First-principles data

According to PBEsol, a (001)-oriented MnP-type nickel germanide surface (8.6 Å slab) has an average nearest-neighbor distance ⟨d$_{NN}$⟩ of 2.332 angstrom, a z$_{max}$ − z$_{min}$ of the slab's atomic positions of 7.499 angstrom and a separation of the closest pair of atoms of 2.320 angstrom.

At the PBE level, a neutral magnesium vacancy (VMg) in wurtzite magnesium telluride (36-atom supercell) shows an average outward relaxation of the first-neighbor shell around the defect of -0.061 angstrom and a max. displacement of host atoms of 0.131 angstrom.

At the HSE06@PBE level, Cd$_{2}$SeTe in P3m1, no. 156 shows a calculated min. direct gap of 0.828 eV.

At the MEAM (force field) level, a (0001)-oriented MnFe$_{2}$ surface in P$\bar{3}$m1, no. 164 (9.5 Å slab) shows a surface energy σ of 2.08 J m⁻².

At the PBE level, a (110)-oriented rocksalt tantalum carbide surface in Fm$\bar{3}$m, no. 225 (9.5 Å slab) shows a density of electronic states g(E) within roughly 0.2 eV on either side of the Fermi level of 0.379 states/eV per atom.

According to r2SCAN, Sn$_{3}$SiGe$_{4}$ in P$\bar{4}$3m, no. 215 has a formation energy of 0.06 eV per atom.

According to SevenNet-0 (machine-learned potential), Ta$_{2}$MoReS$_{4}$Te$_{4}$ in Pm, no. 6 (remark: doubtful: it includes the strain energy of another functional's geometry) has a formation energy of -0.58 eV per atom.

At the PBEsol level, Cd$_{2}$Hg$_{2}$SeTe$_{3}$ in P3m1, no. 156 (remark: doubtful) shows a second-order elastic constant C$_{44}$ of 11.12 GPa, a polycrystalline Poisson's ratio ν (Hill average) of 0.370, a polycrystalline longitudinal sound velocity of 2.931 km s⁻¹, a speed of sound (shear waves, polycrystal) of 1.332 km s⁻¹ and an elastic-constant Debye temperature T$_{D}$ of 139.2 K.

At the r2SCAN level, RuNiSi2 in P21 shows a V/N of 12.0 Å³ per atom.

According to HSE06, a neutral sulfur antisite on the selenium site (SSe) in a sheet of Ga$_{2}$SeS (48-atom supercell) has an E$_{vac}$ − E$_{VBM}$ of 5.97 eV.

At the PBEsol level, a (100)-oriented BaSrO$_{4}$ surface in Pmn2$_{1}$, no. 31 (7.6 Å slab) shows a surface energy σ of 0.46 J m⁻².

According to PBEsol, a (001)-oriented AuCu$_{2}$Sn surface in Cmcm, no. 63 (8.8 Å slab) has a work function φ of 4.64 eV.

At the PBEsol level, a slab cut parallel to the (110) plane of CuZn (~8 Å thick, outermost Cu replaced by Ni) shows a calculated energy band gap of 0.00 eV.

At the PET-OMat-S (machine-learned potential) level, Sc$_{3}$AlIn$_{2}$N$_{6}$ in C2/m, no. 12 shows a V/N of 11.5 Å³ per atom.

At the LDA level, a nanosheet of HfSn$_{3}$Te$_{8}$ shows a work function φ of 5.53 eV.

According to MACE-MPA-0 (machine-learned potential), a neutral Cd vacancy in zinc-blende CdTe in F-43m (32-atom cell, Cd-rich) has a ΔE$_{f}$ of 1.29 eV.